Formula	Symmetry	Functional	Result
orthorhombic Na3Cs3H4F2	Amm2, orthorhombic	LDA	reciprocal of the direction-averaged inverse hole effective mass 1.051 m₀
trigonal RuPbTeO6	P312, trigonal	r2SCAN	reciprocal of the direction-averaged inverse hole effective mass 1.355 m₀; max. atomic spin moment ms 1.272 μB